r2SCAN+rVV10 run on bare Mo(110) surface, full inhibitor layer of pentanenitrile (bound by BuCN → C5H8N* + ½ H2), 1.54 nm² periodic slab, molecular surface concentration 2.6 nm⁻² finished: mean d(C-Mo) of the bonds to the surface = 2.35 Å, mean d(N-Mo) of the bonds to the surface = 2.09 Å, average Bader partial charge of the largest surface-bound fragment of a molecule = -1.84 e, change in the cell's dipole moment from the uninhibited surface (positive if its positive end points outward) = 1.13 e Å